{"formula": "Ba3Sc2O6", "sg": "I4/mmm", "case": "(001) surface", "xc": "r2SCAN", "VBM depth below vacuum [eV]": 4.01}
{"formula": "Ca3TeO6", "sg": "R-3, no. 148", "xc": "r2SCAN", "magnetic moment [μ_B/atom]": 0.00}
{"formula": "Mg2MnF6", "sg": "P42/mnm, no. 136", "xc": "r²SCAN+U", "enthalpy of formation [eV/atom]": -3.54}
{"formula": "Ag6SiF12", "sg": "R-3, no. 148", "xc": "r2SCAN", "mean atomic volume [Å³/atom]": 14.4}
{"formula": "Sc3Fe8Al", "sg": "P3m1, no. 156", "xc": "r2SCAN", "mean atomic volume [Å³/atom]": 14.2}
{"formula": "Ba2MgMoO6", "sg": "Fm-3m, no. 225", "case": "(111) face", "xc": "r2SCAN", "surface energy [J m-2]": 1.22}
{"formula": "Ag2CuSbS4", "sg": "I-42m", "xc": "HSE06", "calculated Eg^dir [eV]": 0.69}
{"formula": "α-GaN", "case": "(21-30) face", "xc": "r2SCAN", "surface energy [J m-2]": 1.96}